At the r2SCAN+rVV10 level, the (11-2) KAg3Te2 surface in C2/m shows a surface energy of 0.4 J/m².
At the DFT (r2SCAN) level, the (321) surface of Y4Sb3 in I-43d shows a surface energy of 1.0 J/m².